Computed values

We ran PBEsol + Landauer transport on S substituting for Ti at the (113) twin boundary in C54 TiSi₂ (1.4 solute atoms per nm², with a the shortest axis and c the longest) (remark: the same calculation in r2SCAN missed its lab check on pure metals' clean boundaries; may not be converged) and found that its solute-induced increase in specific grain boundary resistance is 0.51 fΩ m², its resistance–area product (RA) is 2.17 fΩ m², its mean electron reflectance is 56.6 % and its Landauer conductance per unit area is 0.2608 ×10¹⁵ S/m².

When gaseous RuO2Br (name: bromodioxoruthenium) is calculated with ωB97X-D3(BJ), the harmonic vibrational wavenumber (mode 1 of 6, in increasing order) is 132 cm^-1, the harmonic vibrational wavenumber (mode 2 of 6, in increasing order) is 147 cm^-1, the harmonic vibrational wavenumber (mode 3 of 6, in increasing order) is 265 cm^-1, the harmonic vibrational wavenumber (mode 4 of 6, in increasing order) is 370 cm^-1, the harmonic vibrational wavenumber (mode 5 of 6, in increasing order) is 1006 cm^-1 and the harmonic vibrational wavenumber (mode 6 of 6, in increasing order) is 1088 cm^-1.

When slip by 1/2[1-10] on the (111) plane in cubic GaN in F-43m, No. 216 (in the glide set) is calculated with DFT-r2SCAN (remark: not checked against measurements), the γus (normal relaxation only) is 6849 mJ/m², the normalised shear displacement at the peak of the γ-line, out-of-plane relaxation only is 0.5 and the maximum restoring stress, relaxation along the plane normal only is 77.93 GPa.

We ran ωB97M-V/SMD//B3LYP-D4 with 12 explicit outer waters on the aqueous complexation reaction [Pb(NH₃)₄(H₂O)]2+ + NH₃ = [Pb(NH₃)₅]2+ + H₂O (remark: this method missed its lab check; the method's mean absolute error on like measurements is 1.8 log units) and found that its log10 of the stability constant at 25 °C is 1.2 and its standard Gibbs free energy of reaction at 25 °C is -7.0 kJ/mol.

We ran ωB97M-V/SMD//B3LYP-D4 on the aqueous oxidation of the In-Sb bond of InCl2(H2O)-SbH2 (a cluster model of InSb) by H2O2 (3 further explicit waters, etchant at 1 mol/L, multistep oxidation) (remark: this method missed its lab check; B3LYP-D4 and ωB97M-V disagree, so the saddle may be misplaced; probably too high, as this functional overestimates saddles with a long O-O bond; the metal has fewer neighbors than in many solids, so may react far more easily than its film; the metal may hold too few waters; ωB97M-V's barriers on metals are below measured ones) and found that its maximum Gibbs energy rise from the reactants or any minimum to a later transition state at 25 °C is 122.5 kJ/mol and its log10 of the Eyring rate constant per bond (s⁻¹) at 25 °C and 1 M etchant is -8.7.

When iridium on the silicon site in alpha-quartz SiO₂ in P3₂21, No. 154 (net spin 1 μB at charge +2 and 0 μB at charge +1) is calculated with DFT-r2SCAN (remark: one charge would lose its carrier to a band; from an extrapolated curve; such values missed their lab check), the energy released on relaxing charge state +2 from the equilibrium geometry of charge state +1 to its own is 0.92 eV and the electron–phonon coupling strength (Huang–Rhys factor) in charge state +2, from the geometry of charge state +1 is 32.

When IrF₅_ads + AlH₃F_ads → IrHF₅_ads + AlH₂F_ads over Ir(111) is calculated with harmonic transition-state theory on r2SCAN+rVV10//rev-vdW-DF2 (remark: the same calculation in rev-vdW-DF2 missed its lab check on barriers; a bond is so stretched that an adsorbate may be little more than its pieces; the barrier may be far too high, as the path may not begin at the reactant's lowest pose; no saddle, and the path may rise further), the log10(kf/s⁻¹) at 200 °C, per site at unit coverages is -15.5, the log10(kf/s⁻¹) at 300 °C, per site at unit coverages is -10.6, the log10(kf/s⁻¹) at 400 °C, per site at unit coverages is -7.2 and the log10 of the reverse reaction rate per site in s⁻¹ at unit coverages and 300 °C is -2.9.

When the gas-phase dissociation Ga(EtCp) → Ga + EtCp is calculated with PBE0-D3(BJ)//ωB97X-D3(BJ) (remark: not checked against measurements), the bond dissociation energy at 0 K is 3.49 eV.

When CH3CH adsorbed on Ru/Si-terminated CsCl-type RuSi(110) is calculated with optB88-vdW//rev-vdW-DF2 (remark: the same calculation in rev-vdW-DF2 missed its lab check), the formation energy ΔEf with respect to gaseous CH₄ and H₂ is 1.88 eV.

When an O atom (bonded to 3 Ga; 3.73 Å from the defect) at interstitial H (charge -1; as a hydroxyl; nearest metals Zn at 2.4 Å, Ga at 2.4 Å, Ga at 2.9 Å, Ga at 3.1 Å and Ga at 3.6 Å) in amorphous ternary oxide containing gallium and zinc in a mole ratio of 5 to 1 is calculated with DFT-r2SCAN (remark: such values missed their lab check; a learned potential made the glass; metals trap two of the electrons, and in HSE06 such forms are almost never as stable as charge +1; includes a lasting rearrangement of the glass), the ¹⁷O NMR quadrupolar coupling parameter C_Q is 5.49 MHz and the electric field gradient asymmetry parameter is 0.37.

When delta-NbH₂ is calculated with optB88-vdW//rev-vdW-DF2 (remark: not checked against measurements), the formation energy from the elements is -0.25 eV atom⁻¹.

We ran transition-state theory on r2SCAN+rVV10 (no better than guessing on published processes) on the initial uptake of tricarbonyl(trimethylenemethane)ruthenium after the inhibitor 2,2,6,6-tetramethyl-3,5-heptanedione (enol) (100 Pa; a layer with a one-molecule gap in each cell wherever it stays) on bare Ru(0001) surface relative to amorphous SiO₂ with 4.1 OH nm⁻² (precursor at 10 Pa) (remark: this method missed its lab check on sticking probabilities; first steps on ideal surfaces, not a film's selectivity; one patch of a glass that a learned potential made; the reference surface relaxed to a lower form; the slab has a lower form; this approach missed its lab check on selectivity; uptake on Ru(0001) is rough; uptake on SiO2 may be too low) and found that its log10 of the relative uptake rate on Ru(0001) versus SiO₂ at 150 °C is 7.6.